Calculated properties

According to DD-r2SCAN, the N_O-Y_Al associate in α-Al2O3 (R-3c, rhombohedral) (most stable geometry for each charge state) (remark: the supercell may bias an open shell's anisotropy; not checked against measurements) has a slope of the defect formation energy versus biaxial strain in the (001) plane (tensile positive) for charge state 0 of -518 meV/%, a minimum ∂E_form/∂ε over orientations, uniaxial tension along [100] with lateral relaxation, charge state 0 of -191 meV/% and a dE_f/dε for uniaxial stress ∥ [100] (ε > 0 in tension, q = 0, max. over orientations) of -176 meV/%.

At the r2SCAN+rVV10 level, a C atom (in C2H5S; bonded to 2 H, C and S) of reacted EtSH (split into C2H5S (on C) and H (on C)) on diamond(100)-2×1, clean, symmetric-dimer model (at a coverage of 0.99/nm²) (remark: other products may be lower) shows a carbon–hydrogen bond length of 1.09 Å, a d_C-C of 1.52 Å, a carbon–sulfur bond length of 1.81 Å and a vertical distance above the highest heavy atom of the adsorbate-free surface of 2.4 Å.

According to r2SCAN+rVV10, SiH2Cl2 adsorbed on GaN(0001), with H on three in four of the top Ga atoms (coverage 0.95 per nm², intact) (remark: the slab has an unscreened polarization field; at best metastable, as a reacted form is lower in r2SCAN+rVV10; a bond of the surface opens) has a deformation energy of the substrate of 0.23 eV, an E(adsorbate in adsorbed geometry) − E(relaxed free adsorbate) of 0.03 eV, an interaction energy of the deformed adsorbate and surface of -1.03 eV, an adsorption energy contribution from nonlocal vdW correlation of -0.34 eV, an adsorption-induced change in zero-point energy of 0.01 eV and a largest harmonic wavenumber of the adsorbed species of 2326 cm⁻¹.

At the PBE0-D3(BJ)/SMD//B3LYP-D4 level, the aqueous cleavage of the Si-C bond of Si(OH)F2-CH2SiH3 (a cluster model of SiC or SiCO) by OH⁻ with N(CH3)4⁺ (3 extra explicit H2O, [preassociated etchant] = 1 M, associative mechanism) (remark: this method missed its lab check; the change with temperature is unreliable) shows a log10 of the pseudo-first-order Eyring rate constant per bond in s⁻¹ at 80 °C and 1 mol/L preassociated etchant of -4.8.

At the PBE0-D3(BJ)//ωB97X-D3(BJ) level, the gas-phase protolysis ScCp2Cl + HI → ScCpClI + CpH (remark: the same calculation in ωB97M-V missed its lab check on transition metals' reaction enthalpies) shows an enthalpy change from reactants to products at 298 K of 4.8 kJ mol⁻¹.

According to RPBE on r2SCAN geometries, vacancy-assisted lanthanum migration in cubic PtAl2 intermetallic (Fm-3m, cubic) (Al-substitutional, in a pair with V_Al, rich limits at Δμ_i = 0 or zero vacancy formation energy, whichever is reached first, without other compounds) (remark: the same calculation in r2SCAN missed its lab check; may not be converged with the cell's size; diffusion in real samples may be far faster) has an E_a for diffusion, equilibrium c_v, Pt-rich of 0.84 eV and an E_a for diffusion, equilibrium c_v, Al-rich of 2.16 eV.

At the r2SCAN level, the O_i-O_i associate in β-Ga2O3 (charge 0, at a 3-fold site of O, C1 but nearly Cs symmetry, atom: one of the defect's two O, with 1 O and 1 Ga as neighbours) shows an on-site force constant along the stiffest axis (all other atoms fixed) of 29.1 eV/Å², an on-site force constant along the intermediate principal axis (all other atoms fixed) of 13.0 eV/Å² and an on-site force constant along the softest direction (all other atoms fixed) of 2.34 eV/Å².

According to r2SCAN+rVV10, Ti_4 on clean rutile TiO2(110) (most stable cluster geometry obtained, surface reaction not included) (remark: this method missed its lab check; the intact adatom is only metastable; a larger cell may hold a lower, longer shape; rests on an intact structure that is metastable against reacting with the surface; its magnetic state differs between methods; depends on the slab's thickness) has an energy per atom to break the cluster up completely into isolated adatoms on the surface of -0.29 eV and an energy to remove one atom from the cluster as an isolated adatom of -0.08 eV.

According to r2SCAN+rVV10, an adsorbed Co monomer on a pseudomorphic Pd double layer on Mo(110) (remark: probably depends on the cell's size; the added element's arrangement is assumed) has an energy change when the adatom swaps with a surface atom of 0.222 eV.

At the r2SCAN level, Pt segregated at the Σ5 (210)[001] symmetric tilt grain boundary in fcc Ir (A = 0.83 nm² per solute) (remark: not checked against measurements; the fracture surfaces are metastable) shows a surface segregation energy from a substitutional site in bulk Ir, solute at its most stable site on either fracture surface (negative if bound) of -1.00 eV.

According to LDA, Zn-Zr co-doped h-BN-like AlN (16.7% Zn, 16.7% Zr of cation sites), constrained to be planar (in-plane cell vectors of the wurtzite phase's (0001) plane scaled by -1% biaxial strain, one special quasi-random Al32Zn8Zr8N48 cell) (remark: the same calculation in HSE06 missed its lab check) has a calculated energy band gap (counting any defect levels) of 0.78 eV.

According to r2SCAN+rVV10, layered hexagonal (held flat) GaN with Be on 25% of the cation sites and Si on 25% of the cation sites (stress-free, one quasi-random Ga24Be12Si12N48 cell) has an effective coordination of Ga atoms of 3.4, an average bond length of Ga of 1.901 Å, an effective coordination of Be atoms of 3.1, an average bond length of Be of 1.730 Å, an effective coordination of Si atoms of 3.6 and an average bond length of Si of 1.754 Å.